formula & theory & remark & minimum energy thermochemically required for the reaction at 0 K [eV] \\
\hline
dissociative attachment of a free electron to CoOI (gas phase, products CoO⁻ and I) & ωB97M-V//ωB97X-D3(BJ) & not checked against measurements; a ground state's spin is unsure & 1.12 \\